a-Ga-Zn-O (cation ratio Ga:Zn = 1:2), O atom (bonded to 2 Ga and 1 Zn; 2.87 Å from the defect) at an O vacancy holding one H (charge -1; as H on metal; the missing O was bonded to 1 Ga and 2 Zn; nearest metals Zn at 1.5 Å, Ga at 1.6 Å, Zn at 1.9 Å, Ga at 3.2 Å and Zn at 3.2 Å) / LAK on r2SCAN geometries (remark: such values missed their lab check; a learned potential made the glass; metals trap two of the electrons, and in HSE06 such forms are almost never as stable as charge +1) / ¹⁷O quadrupolar coupling constant C_Q 3.75 MHz
amorphous In-Ga oxide (In:Ga = 1:5), O atom (bonded to 3 Ga; 2.23 Å from the defect) at interstitial H (charge -1; as a hydroxyl; nearest metals Ga at 2.5 Å, In at 2.7 Å, Ga at 2.7 Å, Ga at 2.9 Å and Ga at 2.9 Å) / LAK on r2SCAN geometries (remark: such values missed their lab check; a learned potential made the glass; metals trap two of the electrons, and in HSE06 such forms are almost never as stable as charge +1) / ¹⁷O quadrupolar coupling constant C_Q 4.04 MHz
non-crystalline In–Ga–Zn oxide with [In]:[Ga]:[Zn] = 2:1:2, O atom (bonded to 1 In and 3 Zn; 3.30 Å from the defect) at interstitial H (charge -1; as a hydroxyl; nearest metals Zn at 2.6 Å, In at 2.6 Å, In at 2.9 Å, In at 2.9 Å and In at 3.0 Å) / r²SCAN (remark: such values missed their lab check; a learned potential made the glass; it may ionize in a larger cell; metals trap two of the electrons, and in HSE06 such forms are almost never as stable as charge +1) / ¹⁷O quadrupolar coupling constant C_Q 1.49 MHz / quadrupole asymmetry parameter η 0.18
a-In-Ga-O (cation ratio In:Ga = 1:1), O atom (bonded to 2 In and 1 Ga; 3.20 Å from the defect) at interstitial H (charge +1; as a hydroxyl; nearest metals In at 2.6 Å, In at 2.6 Å, In at 3.0 Å, In at 3.4 Å and In at 3.4 Å) / r²SCAN (remark: such values missed their lab check; a learned potential made the glass) / ¹⁷O quadrupolar coupling constant C_Q 5.46 MHz / quadrupole asymmetry parameter η 0.09
a-In-Zn-O (cation ratio In:Zn = 5:1), O atom (bonded to 1 In and 2 Zn at 1.92 to 2.04 Å), non-defective cell, melt-quench realization 7 / LAK on r2SCAN geometries (remark: such values missed their lab check; a learned potential made the glass) / ¹⁷O quadrupolar coupling constant C_Q -2.60 MHz
non-crystalline In–Ga–Zn oxide with [In]:[Ga]:[Zn] = 1:4:1, O atom (bonded to 1 In, 1 Ga and 1 Zn; 2.58 Å from the defect) at interstitial H (charge -1; as H on metal; nearest metals Ga at 1.6 Å, Zn at 2.7 Å, Ga at 3.1 Å, Ga at 3.2 Å and Zn at 3.3 Å) / HSE06 on r2SCAN geometries (remark: such values missed their lab check; a learned potential made the glass; usually not the lowest form at this charge) / ¹⁷O quadrupolar coupling constant C_Q 6.11 MHz
amorphous Ga-Zn oxide (Ga:Zn = 1:1), O atom (bonded to 1 Ga and 3 Zn at 1.86 to 2.11 Å), defect-free, quenched sample 6 / r2SCAN with semicore states (remark: such values missed their lab check; a learned potential made the glass) / ¹⁷O quadrupolar coupling constant C_Q -2.89 MHz
amorphous In-Zn oxide (In:Zn = 2:1), O atom (bonded to 2 In and 2 Zn at 1.97 to 2.27 Å), defect-free, quenched sample 3 / LAK on r2SCAN geometries (remark: such values missed their lab check; a learned potential made the glass) / ¹⁷O quadrupolar coupling constant C_Q 3.66 MHz
amorphous InGaZnO4 (a-InGaZnO4), O atom (bonded to 2 In and 2 Zn; 3.74 Å from the defect) at an O vacancy with one H 2.2 Å away (charge -1; as H on metal; the missing O was bonded to 1 Ga and 2 Zn; the metals nearest to the vacant site are Zn at 1.6 Å, Ga at 1.7 Å, Zn at 1.7 Å, Zn at 2.7 Å and Zn at 3.3 Å) / r²SCAN (remark: such values missed their lab check; a learned potential made the glass; it may ionize in a larger cell; metals trap two of the electrons, and in HSE06 such forms are almost never as stable as charge +1) / ¹⁷O quadrupolar coupling constant C_Q -3.10 MHz / quadrupole asymmetry parameter η 0.10
non-crystalline In–Ga–Zn oxide with [In]:[Ga]:[Zn] = 3:2:1, O atom (bonded to 2 In and 1 Ga; 3.67 Å from the defect) at interstitial H (charge -1; as H on metal; nearest metals In at 1.8 Å, Ga at 2.0 Å, Zn at 2.0 Å, Ga at 2.8 Å and Ga at 3.1 Å) / r²SCAN (remark: such values missed their lab check; a learned potential made the glass; usually not the lowest form at this charge) / ¹⁷O quadrupolar coupling constant C_Q 4.58 MHz / quadrupole asymmetry parameter η 0.51
amorphous Ga2O3 (a-Ga2O3), O atom (bonded to 3 Ga; 2.99 Å from the defect) at interstitial H (charge -1; as a hydroxyl; nearest metals Ga at 2.4 Å, Ga at 2.6 Å, Ga at 2.6 Å, Ga at 2.7 Å and Ga at 2.8 Å) / r²SCAN (remark: such values missed their lab check; a learned potential made the glass; metals trap two of the electrons; includes a lasting rearrangement of the glass) / ¹⁷O quadrupolar coupling constant C_Q 5.72 MHz / quadrupole asymmetry parameter η 0.42
a-In-Ga-O (cation ratio In:Ga = 1:2), O atom (bonded to 1 In and 2 Ga; 2.33 Å from the defect) at an O vacancy holding two H (charge +2; as one H on metal and a hydroxyl; the missing O was bonded to 2 In and 1 Ga; nearest metals Ga at 1.9 Å, In at 2.7 Å, Ga at 3.0 Å, Ga at 3.2 Å and In at 3.4 Å) / LAK on r2SCAN geometries (remark: such values missed their lab check; a learned potential made the glass) / ¹⁷O quadrupolar coupling constant C_Q 4.23 MHz
amorphous In-Ga oxide (In:Ga = 3:1), O atom (bonded to 4 In; 2.51 Å from the defect) at an O vacancy with one H 2.3 Å away (charge -1; as H on metal; the missing O was bonded to 3 In; the metals nearest to the vacant site are In at 1.3 Å, In at 2.0 Å, In at 2.5 Å, In at 3.7 Å and In at 3.8 Å) / r²SCAN (remark: such values missed their lab check; a learned potential made the glass; the structure isn't a minimum in HSE06; it may ionize in a larger cell; metals trap two of the electrons, and in HSE06 such forms are almost never as stable as charge +1; the sign means little, as η is near 1) / ¹⁷O quadrupolar coupling constant C_Q -2.75 MHz / quadrupole asymmetry parameter η 0.96
amorphous In-Ga-Zn oxide (In:Ga:Zn = 2:1:3), O atom (bonded to 1 In and 2 Zn; to 1 In and 3 Zn without the defect; 3.12 Å from the defect) at an O vacancy holding one H (charge -1; as H on metal; the missing O was bonded to 3 In and 1 Zn; nearest metals In at 2.0 Å, Zn at 2.4 Å, In at 2.4 Å, In at 2.5 Å and Zn at 2.9 Å) / r²SCAN (remark: such values missed their lab check; a learned potential made the glass; metals trap two of the electrons, and in HSE06 such forms are almost never as stable as charge +1; includes a lasting rearrangement of the glass) / ¹⁷O quadrupolar coupling constant C_Q -3.54 MHz / quadrupole asymmetry parameter η 0.81
non-crystalline In–Ga–Zn oxide with [In]:[Ga]:[Zn] = 5:1:6, O atom (bonded to 2 In and 2 Zn at 1.93 to 2.21 Å), non-defective cell, melt-quench realization 5 / r2SCAN with semicore states (remark: such values missed their lab check; a learned potential made the glass) / ¹⁷O quadrupolar coupling constant C_Q 1.39 MHz
amorphous In2O3 (a-In2O3), O atom (bonded to 4 In; 3.93 Å from the defect) at interstitial H (charge -1; as a hydroxyl; nearest metals In at 2.5 Å, In at 2.6 Å, In at 2.7 Å, In at 2.8 Å and In at 2.9 Å) / r²SCAN (remark: such values missed their lab check; a learned potential made the glass; it may ionize in a larger cell; metals trap two of the electrons, and in HSE06 such forms are almost never as stable as charge +1; includes a lasting rearrangement of the glass) / ¹⁷O quadrupolar coupling constant C_Q 1.58 MHz / quadrupole asymmetry parameter η 0.53
a-Ga-Zn-O (cation ratio Ga:Zn = 2:1), O atom (bonded to 2 Ga and 1 Zn at 1.78 to 2.02 Å), non-defective cell, melt-quench realization 7 / LAK on r2SCAN geometries (remark: such values missed their lab check; a learned potential made the glass) / ¹⁷O quadrupolar coupling constant C_Q 5.24 MHz
non-crystalline In–Ga–Zn oxide with [In]:[Ga]:[Zn] = 3:1:1, O atom (bonded to 2 In and 1 Ga at 1.85 to 2.12 Å), non-defective cell, melt-quench realization 6 / LAK on r2SCAN geometries (remark: such values missed their lab check; a learned potential made the glass) / ¹⁷O quadrupolar coupling constant C_Q 4.79 MHz
amorphous In-Ga oxide (In:Ga = 2:1), O atom (bonded to 3 In and 1 Ga at 1.87 to 2.43 Å), defect-free, quenched sample 3 / r2SCAN with semicore states (remark: such values missed their lab check; a learned potential made the glass) / ¹⁷O quadrupolar coupling constant C_Q 3.51 MHz
non-crystalline In–Ga–Zn oxide with [In]:[Ga]:[Zn] = 4:1:1, O atom (bonded to 3 In and 1 Zn; to 3 In and 2 Zn without the defect; 3.38 Å from the defect) at interstitial H (charge -1; as a hydroxyl; nearest metals Zn at 2.5 Å, In at 2.5 Å, In at 2.7 Å, In at 2.8 Å and In at 3.0 Å) / HSE06 on r2SCAN geometries (remark: such values missed their lab check; a learned potential made the glass; metals trap two of the electrons, and in HSE06 such forms are almost never as stable as charge +1; includes a lasting rearrangement of the glass) / ¹⁷O quadrupolar coupling constant C_Q 2.19 MHz
non-crystalline In–Ga–Zn oxide with [In]:[Ga]:[Zn] = 2:3:1, O atom (bonded to 2 In and 1 Ga; 3.95 Å from the defect) at an O vacancy (charge +2; the missing O was bonded to 1 In and 2 Ga; nearest metals Ga at 1.9 Å, In at 2.0 Å, Ga at 2.2 Å, In at 2.9 Å and Ga at 3.6 Å) / LAK on r2SCAN geometries (remark: such values missed their lab check; a learned potential made the glass; includes a lasting rearrangement of the glass) / ¹⁷O quadrupolar coupling constant C_Q 2.88 MHz
amorphous In-Ga-Zn oxide (In:Ga:Zn = 10:1:1), O atom (bonded to 3 In; 2.96 Å from the defect) at two interstitial H from a split H2 (charge 0; as one H on metal and a hydroxyl; the metals nearest to either H are In at 1.9 Å, In at 2.0 Å, In at 2.5 Å, In at 2.6 Å and In at 2.7 Å) / LAK on r2SCAN geometries (remark: such values missed their lab check; a learned potential made the glass) / ¹⁷O quadrupolar coupling constant C_Q 3.38 MHz
a-Ga-Zn-O (cation ratio Ga:Zn = 5:1), O atom (bonded to 2 Ga; 3.73 Å from the defect) at interstitial H (charge +1; as a hydroxyl; nearest metals Ga at 2.3 Å, Zn at 2.4 Å, Zn at 2.8 Å, Ga at 3.0 Å and Ga at 3.3 Å) / r²SCAN (remark: such values missed their lab check; a learned potential made the glass) / ¹⁷O quadrupolar coupling constant C_Q 4.47 MHz / quadrupole asymmetry parameter η 0.58
a-In-Zn-O (cation ratio In:Zn = 1:3), O atom (bonded to 1 In and 3 Zn; 2.49 Å from the defect) at an O vacancy with one H 3.0 Å away (charge -1; as H on metal; the missing O was bonded to 1 In and 3 Zn; the metals nearest to the vacant site are Zn at 1.4 Å, Zn at 1.5 Å, In at 2.1 Å, Zn at 2.5 Å and Zn at 3.2 Å) / r²SCAN (remark: such values missed their lab check; a learned potential made the glass; it may ionize in a larger cell; metals trap two of the electrons, and in HSE06 such forms are almost never as stable as charge +1; the sign means little, as η is near 1) / ¹⁷O quadrupolar coupling constant C_Q 1.29 MHz / quadrupole asymmetry parameter η 0.91